Calculated properties

Formula & Space group & System & Functional & Shortest As–P bond length, q = 0 [Å] & As displacement from the ideal lattice site, charge state 0 [Å] & Shortest As–P bond length, q = -1 [Å] & As displacement from the ideal lattice site, charge state -1 [Å] \\
\hline
zinc-blende GaP & F$\bar{4}$3m & arsenic atom occupying a gallium lattice site (As$_{Ga}$) & DFT (r2SCAN) & 2.43 & 0.17 & 2.41 & 0.77 \\